Computed values

formula; space group; method; remark; ΔH_mix relative to Cd₄HgS₂Se₃ (R3m) and Cd₄HgTe₂Se₃ (R3m) [meV atom⁻¹]
Cd₈Hg₂TeS₃Se₆; Pm; HSE; doubtful: it includes the strain energy of another functional's geometry; 3.227